| crystal | space group | system | functional | remark | result |
|---|---|---|---|---|---|
| orthorhombic TaMoCo5Al intermetallic | Amm2 | neutral H interstitial, 32-atom cell | r2SCAN | doubtful | spin polarisation near the Fermi level 6.34 %; net spin magnetisation per cell 4.912 Bohr magnetons; largest on-site spin moment 1.248 Bohr magnetons |
| tetragonal lanthanum manganese zinc nitride La2MnZnN | P4/mmm | neutral missing La atom, 30-atom cell | AM05 | - | DOS within ~0.4 eV of E_F 0.734 states/eV per atom; net spin magnetisation per cell 0.000 Bohr magnetons; largest on-site spin moment 2.974 Bohr magnetons |
| orthorhombic thallium tin bromide TlSnBr3 | Cmcm | S substituting for Br (4-fold site), 1 in 18 | r²SCAN+rVV10 | doubtful | ΔE_sub 1.33 eV |
| CsRbTe3 | Cmc21 | (110) surface, 20.5 Å film | PBEsol | - | surface energy σ 0.18 J m⁻² |